{"formula": "amorphous SiO2 with 4.1 OH per 100 Å² of surface", "case": "reaction O-[C5H13O2Si]* + Hf(NMe2)4 → O-Hf(NMe2)3* + [C5H13O2Si]NMe2 (Hf(NMe2)4 = tetrakis(dimethylamido)hafnium) at a full inhibitor layer of trimethoxy(propyl)silane (bound by Si(nPr)(OMe)3 + H* → SiC5H13O2* + CH4O; 2.8 per nm²), less one molecule per cell,, 1.45 nm² supercell", "xc": "ωB97M-V//r²SCAN+rVV10", "remark": "not checked against measurements; an unconfirmed saddle; one patch of a glass that a learned potential made; the slab has a lower form", "transition-state energy (relative to the separated reactants) [eV]": 0.87, "activation barrier (from the adsorbed state) [eV]": 1.85}
{"formula": "clean Ru(0001)", "case": "reaction Hf(NMe2)4 → C8H23HfN4* + H* (by C-H scission; Hf(NMe2)4 = tetrakis(dimethylamido)hafnium) at a full inhibitor layer of isopropanol (bound by iPrOH → C3H7O* + ½ H2; 3.8 per nm²), less one molecule per cell,, 1.57 nm² supercell", "xc": "optB88-vdW//r²SCAN+rVV10", "remark": "not checked against measurements; the inhibitors move aside, over an unknown barrier", "transition-state energy (relative to the separated reactants) [eV]": -0.44, "activation barrier (from the adsorbed state) [eV]": 0.02, "shift of the transition-state energy by the inhibitor (inhibited less uninhibited surface, each at its best site) [eV]": 2.29}
{"formula": "clean W(110)", "case": "reaction [C5H14NSi]* + Ta(NMe2)5 → NMe2* + [C5H14NSi]Ta(NMe2)4* (Ta(NMe2)5 = pentakis(dimethylamido)tantalum) at a full inhibitor layer of (dimethylamino)trimethylsilane (bound by SiMe3(NMe2) → SiC5H14N* + ½ H2; 2.0 per nm²), 1.48 nm² supercell", "xc": "optB88-vdW//r²SCAN+rVV10", "remark": "not checked against measurements; from a constrained structure, not a true saddle", "transition-state energy (relative to the separated reactants) [eV]": 3.69, "activation barrier (from the adsorbed state) [eV]": 4.54}
{"formula": "amorphous Al2O3 with 7.2 OH per 100 Å² of surface", "case": "reaction [C2H3O2]* + AlMe3 → Me* + [C2H3O2]AlMe2* (AlMe3 = trimethylaluminium) at a full inhibitor layer of acetic acid (bound by AcOH + OH* → C2H3O2* + H2O; 5.4 per nm²), 1.11 nm² supercell", "xc": "r²SCAN+rVV10", "remark": "not checked against measurements; from a constrained structure, not a true saddle; one patch of a glass that a learned potential made; the reference layer relaxed to a lower form; the slab has a lower form", "transition-state energy (relative to the separated reactants) [eV]": 0.61, "activation barrier (from the adsorbed state) [eV]": 1.95}
{"formula": "amorphous Si3N4 with 4.3 NH2 and 4.3 NH per nm²", "case": "reaction N-H* + Ru(EtCp)2 → N-Ru(EtCp)* + EtCpH (Ru(EtCp)2 = bis(ethylcyclopentadienyl)ruthenium) at a full inhibitor layer of pivalic acid (bound by tBuCOOH + NH2* → C5H9O2* + NH3; 3.4 per nm²), less one molecule per cell,, 1.16 nm² cell", "xc": "rev-vdW-DF2//r²SCAN+rVV10", "remark": "not checked against measurements; a higher saddle may lie on the way; its edge-sharing tetrahedra may be unusually reactive; one patch of a glass that a learned potential made; the slab has a lower form", "transition-state energy (relative to the separated reactants) [eV]": 3.46, "activation barrier (from the adsorbed state) [eV]": 4.20, "shift of the transition-state energy by the inhibitor (inhibited less uninhibited surface, each at its best site) [eV]": 1.84}